Simulation summary

r²SCAN run on TiMoN2(012) (No. 59) finished: vacuum work function = 4.4 eV
r²SCAN run on 6-MnP4(001) (No. 2), treated as non-magnetic finished: vacuum work function = 5.3 eV
r²SCAN run on ThSiS (I4/mmm), (001) surface finished: vacuum work function = 4.2 eV
r²SCAN run on Hf3Ti2Sb3(11-22) (No. 193) finished: vacuum work function = 3.8 eV
r²SCAN run on Y2AgSe(010) (No. 63) finished: vacuum work function = 3.0 eV
r²SCAN run on TiIr3Al2(0001) (No. 164) finished: vacuum work function = 4.8 eV
r²SCAN run on Hf4InN2(130) (No. 63) finished: vacuum work function = 3.9 eV
r2SCAN+rVV10 run on Sc3InS (Pnma), (103) surface finished: vacuum work function = 3.4 eV
r²SCAN run on Ru4Ir3(0001) (No. 176) finished: vacuum work function = 5.3 eV
r2SCAN+rVV10 run on Sc4ZrO(20-1) (No. 15) finished: vacuum work function = 4.0 eV
r²SCAN run on W3Re(321) (No. 223) finished: vacuum work function = 4.5 eV
r2SCAN+rVV10 run on Y5Sb4Se(103) (No. 71) finished: vacuum work function = 3.7 eV
r²SCAN run on Zr5C3As2(01-12) (No. 166) finished: vacuum work function = 4.1 eV
r2SCAN+rVV10 run on La2BiTe (R-3m), (10-14) surface finished: vacuum work function = 3.0 eV
r²SCAN run on Ta3Al(100) (No. 223) finished: vacuum work function = 4.0 eV
r²SCAN run on NiRhAl2(102) (No. 123), treated as non-magnetic finished: vacuum work function = 4.9 eV